Computed values

* SrIr2Sn2 (space group I4/mmm, tetragonal): DFT (r2SCAN) mean Bader basin volume (Sr) 19.1 Å³, mean Bader basin volume (Ir) 24.6 Å³, mean Bader basin volume (Sn) 22.3 Å³
* K2SrPa2O7 (space group I4/mmm, tetragonal): r²SCAN shifted to the HSE06 gap + SOC refractive index at long wavelengths 1.83, electronic permittivity 3.33, refractive index at 589 nm 1.86, birefringence at long wavelengths 0.054, birefringence at 589 nm 0.055, Abbe number 40
* La6CoIn (space group C2/m): DFT (r2SCAN) permittivity at 633 nm (ε1) -8.0, permittivity at 633 nm (ε2) 20
* Y2RuGa (space group P4/mmm): DFT (r2SCAN) absorption of a small sphere in water (400 to 700 nm) 15 μm²/μm³, absorption of a small sphere in water (700 to 1350 nm) 5.8 μm²/μm³
* MgTiV(PO4)3 (space group Cc, monoclinic): hybrid DFT (HSE06) calculated band gap 2.61 eV
* VNi4Pd3 (space group I4/mmm): DFT (r2SCAN) permittivity at 633 nm (ε1) -18, permittivity at 633 nm (ε2) 30
* BiMg30VO32 (space group P4/mmm, tetragonal): r²SCAN+U sizes of spin moments (with spin-orbit coupling, V) 2.23 μB
* Rb3Cu2Br2Cl5 (space group I4/mmm, tetragonal): r²SCAN+rVV10 nearest neighbours (Cu–Cl) 2.39 Å, nearest neighbours (Cu–Br) 2.53 Å, nearest neighbours (Rb–Cl) 3.31 Å